Calculated properties

Calculations on an O atom (neighbours Ga at 1.79 Å (which has 3 O), Zn at 2.06 Å (4 O), In at 2.15 Å (6 O); 2.83 Å from the defect) at an O vacancy (charge +1; the missing O was bonded to 1 In, 1 Ga and 2 Zn; nearest metals Ga at 1.7 Å, In at 2.4 Å, Zn at 2.4 Å, Zn at 2.9 Å and Zn at 3.4 Å) in a-InGaZnO4 (cooling rate 270 K/ps) with LAK on r2SCAN geometries (remark: a learned potential made the glass; the structure isn't a minimum in HSE06; this form is never the stable one in HSE06) yield a s-projected atomic spin population (PAW sphere) of 0.006 electrons and a spin-up minus spin-down p occupancy of the atom's PAW sphere of 0.077 electrons.